Computed values

- alpha-aluminum oxide in R-3c, #167, magnesium incorporated on the aluminum sublattice: DFT-HSE06 distance from the Mg atom to its nearest neighbour, O (charge +1) 1.86 Å, displacement of the Mg atom from the lattice site (charge +1) 0.24 Å, distance from the Mg atom to its nearest neighbour, O (charge 0) 1.90 Å, displacement of the Mg atom from the lattice site (charge 0) 0.14 Å
- CoSi2 in Fm-3m, Ta migration by the interstitial mechanism: DFT-r2SCAN Bader charge of Ta (at the transition state) 0.88 e, magnetic moment of Ta (at the transition state) 0.0 μB, relaxation volume (at the transition state) 16.7 Å³, shortest Ta-Si distance (at the transition state) 2.39 Å, shortest Ta-Co distance (at the transition state) 2.82 Å
- (0001)-oriented β-Si3N4 with 6.0 NH2 and 6.0 NH surface species per nm², band of the antisymmetric C-H stretch of CH3 bonded to O (mixed with the symmetric C-H stretch of CH3 bonded to C; 2 modes per cell) at the reacting site after the step N-H* + Hf(MeCp)2Me(OMe) → N-Hf(MeCp)2(OMe)* + CH4, simulation cell of 1.5 nm²: DFT-PBEsol (remark: such values missed their lab check in r2SCAN+rVV10; the product may have lower forms) harmonic wavenumber (intensity-weighted mean) 2940 cm-1
- SnS-type SnTe monolayer, at +1% biaxial strain, uniform polarization reversal at fixed lattice, s is the path length over all atoms: r2SCAN+rVV10 (remark: not checked against measurements) energy relative to the start at s = 0.06 Å 2.5 meV per 4-atom cell, energy relative to the start at s = 0.15 Å 9.7 meV per 4-atom cell, energy relative to the start at s = 0.22 Å 14.6 meV per 4-atom cell, energy relative to the start at s = 0.31 Å 16.5 meV per 4-atom cell, energy relative to the start at s = 0.37 Å 16.5 meV per 4-atom cell
- amorphous SiO2 with 4.1 OH per nm², etch step (*O)2SiF(OH) + HCl(g) → (*O)2SiClF + H2O(g) (HCl replacing OH), at a site where one Si atom starts bonded to F at 1.59, O at 1.59, O at 1.61, O at 1.63 Å, 1.45 nm² cell: HSE06-D3(BJ)//r2SCAN+rVV10 (remark: not checked against measurements; one patch of a glass that a learned potential made; one site of one small amorphous model; the reference surface relaxed to a lower form; the surface is metastable, as it has a lower form) adsorption energy before reaction (negative if bound) -0.35 eV, reaction energy (from the separated reactants to the separated products) 0.29 eV, reaction energy (from the separated reactants to the adsorbed products, before desorption) -0.22 eV, desorption energy of the gaseous product 0.51 eV
- pristine C54 TiSi2(001), C atom (bonded to O and 2 C, and to Si of the surface) of intact adsorbed acetone, θ = 0.64 nm⁻²: PBEsol ΔSCF on r2SCAN+rVV10 geometries (remark: its lab check passed, but had no case like this; the thin slab distorts; the surface is metastable, as it has a lower form) core-level C 1s binding energy (from the Fermi level, calibrated to one measured line) 285.82 eV
- amorphous InGaZnO4, O atom (neighbours Ga at 1.85 Å (which has 4 O), In at 2.10 Å (5 O), In at 2.14 Å (5 O)), defect-free, quenched sample 4, 1 eV broadening, energy scale calibrated to ZnO's measured peak: r2SCAN with half a core hole (remark: not checked against measurements; a learned potential made the glass) peak cross-section of the O K-edge absorption (the only peak) 1.13 Mb
- reaction of [Zn(H2O)6]²⁺ with C4H4NO2⁻ in water to give [Zn(C4H4NO2)(H2O)5]⁺ and H2O, ligand, in any protonation state: succinimidate: ωB97M-V/SMD//B3LYP-D4 with 12 explicit outer waters plus a DLPNO-CCSD(T) correction found without them (remark: the same calculation in ωB97M-V/SMD missed its lab check; the method's mean absolute error on like measurements is 2.3 log units; a structure keeps a stray imaginary mode) log10 of the binding constant at 25 °C 4.5
- the reaction MoCl2* + H* → MoCl* + HCl* on Mo/N-terminated β-Mo2N(001): r2SCAN+rVV10//rev-vdW-DF2 (remark: this method puts whole depositions too far uphill) reaction energy (each species adsorbed separately) 2.45 eV
- clean (100)-oriented TiN surface, reaction MeSH → CH3S* + H* (by C-H scission, with the H going to the surface's N; MeSH = methanethiol), supercell area of 1.16 nm²: r2SCAN+rVV10 (remark: this method missed its lab check on barriers) activation barrier (from the adsorbed state) 1.23 eV, transition-state energy (relative to the separated reactants) 0.43 eV
- amorphous TiO2 with 4.1 OH per nm², reaction O-H* + TiCl4 → O-TiCl3* + HCl, 1.46 nm² cell: r2SCAN+rVV10 (remark: this method missed its lab check on barriers; a higher saddle may lie on the way; one patch of a glass that a learned potential made) transition-state energy (relative to the separated reactants) -1.08 eV
- the gas-phase dissociative electron attachment e⁻ + Ru(chd)(CO) → Ru(CO)⁻ + chd, chd: 1,3-cyclohexadiene: B2GP-PLYP-D3(BJ)//ωB97X-D3(BJ) (remark: not checked against measurements; spin-contaminated) thermochemical threshold energy at 0 K 1.90 eV
- surface reaction TiI* → Ti* + I* on the Si/Ti-terminated Ti5Si3(0001) surface: harmonic transition-state theory on rev-vdW-DF2 (remark: this method missed its lab check on barriers; the program warned about an electronic state; the saddle has no imaginary mode on a rigid slab) log10 of the backward rate constant in s⁻¹ (300 °C, per site at unit coverages) 8.2
- a Si dangling bond (backed by three N) near the interface of Si3N4 on the polar faces of GaN, 1.0 Å into the amorphous Si3N4 from interface 2, the N face, (000-1), of GaN against Si3N4, total charge 0, reaction: Si-H + H2O → Si-OH + H2: r2SCAN+rVV10 (remark: one path at one site in one model; not checked against measurements) forward barrier 1.82 eV, reverse barrier 1.49 eV, reaction energy (final less initial state) 0.33 eV
- wurtzite GaN with Y on 33.3% of the cation sites, (0001) film at +2% biaxial strain, one quasi-random Ga32Y16N48 cell, single domain: r2SCAN+rVV10 clamped-ion piezoelectric constant e33 -0.69 C/m², internal-strain part of the piezoelectric constant e33 2.83 C/m², clamped-ion elastic constant C33 321 GPa
- O vacancy near the interfaces of Hf0.5Zr0.5O2 over SiO2 on Si(001), 1.8 Å into the amorphous Hf0.5Zr0.5O2 from interface 3, the second interface of SiO2 with Hf0.5Zr0.5O2, at a site bonded to 1 Hf + 1 Si, Fermi level at the VBM of Si, against O2 molecules: HISS (remark: one site in one model; not converged with the cell's size; not checked against measurements) formation energy (charge +1) 7.29 eV
- Ti(CH3)* → Ti(CH2)* + H* on Si-terminated TiSi(210) (b < c < a): rev-vdW-DF2 (remark: this method missed its lab check) activation barrier from the adsorbed reactant 1.02 eV
- Ag in No. 225, beryllium replacing silver at the intrinsic stacking fault on the (111) plane: r2SCAN (VASP) Bader charge of Be (on the site nearest the fault plane) 0.8 e, shortest Be-Ag distance (on the site nearest the fault plane) 2.832 Å, displacement of Be off its site (on the site nearest the fault plane) 0.00 Å, Bader charge of Be (far from the fault) 0.8 e, shortest Be-Ag distance (far from the fault) 2.833 Å, displacement of Be off its site (far from the fault) 0.00 Å
- a Si dangling bond (backed by two O and one Si) near the interface of SiO2 on Si(001) (model 2), 0.9 Å into the amorphous SiO2 from interface 1, total charge 0, reaction: Si-H + HCl → Si-Cl + H2: r2SCAN + transition-state theory with a kT/h prefactor (remark: one path at one site in one model; not checked against measurements) log10 of the zero-point-corrected forward rate per second (at 125 °C) -4.4, log10 of the zero-point-corrected forward rate per second (at 400 °C) 2.9, log10 of the zero-point-corrected reverse rate per second (at 125 °C) -3.9, log10 of the zero-point-corrected reverse rate per second (at 400 °C) 3.2
- free-standing (10-10) film of 4 cation layers cut from hexagonal (P-3m1) La2O3, indices based on a 3.9 × 3.9 × 6.1 Å unit cell, bare surfaces: HSE06 on r2SCAN+rVV10 geometries (remark: not checked against measurements; it may have no barrier to the lower form; only metastable) surface energy (mean of both faces) 1.33 J/m², energy relative to the bulk hexagonal (P-3m1) phase 495.1 meV per cation, magnitude of the difference between its faces' vacuum levels 0.03 eV
- pair of identically oriented InSe monolayers undergoing interlayer slip from AbbA BccB to AbbA CaaC stacking, under +4% biaxial strain, stacking listed bottom to top, anions in uppercase: r2SCAN+rVV10 (remark: not checked against measurements) energy of a shear domain wall (Frenkel-Kontorova model) 0.706 eV/nm, energy of a tensile domain wall (Frenkel-Kontorova model) 1.128 eV/nm, width of a tensile domain wall (Frenkel-Kontorova model) 4.94 nm
- Si (Fd-3m) with Ge on 0.463% of the Si sites (2.3×10²⁰ cm⁻³), periodic array of neutral dopants, at the undoped r2SCAN lattice, no spin-orbit coupling: LAK on r2SCAN geometries (remark: not checked against measurements; the relaxation didn't fully converge) number of free carriers per dopant in the host's bands 0.00
- a single Cu adatom on Cu(111) with Co in a quarter of its top layer: transition-state theory on r2SCAN+rVV10 with PBEsol's prefactor (remark: not checked against measurements; the added element's arrangement is assumed; only a scale, as the barrier is under 3 kT) rate per path of hopping in the easiest direction (25 °C) 1.5e+12 s⁻¹, rate per path of hopping in the easiest direction (100 °C) 1.6e+12 s⁻¹, rate per path of hopping in the easiest direction (250 °C) 1.7e+12 s⁻¹, rate per path of hopping in the easiest direction (400 °C) 1.7e+12 s⁻¹
- orthorhombic hafnia (HfO2) in Pca2_1, #29, hydrogen in an interstitial position, spin-polarized, total moment 1 μB at charge state 0 and 0 μB at charge state -1, not the lowest-energy structure but a metastable one at charge state 0: HISS (remark: one charge is never the lowest (negative U); such values missed their lab check) vertical emission energy if radiative (electron capture at charge 0) 1.23 eV, vertical photoionization energy (electron release from charge -1) 5.85 eV, vertical emission energy if radiative (hole capture at charge -1) 1.12 eV, vertical photoionization energy (hole release from charge 0) 5.74 eV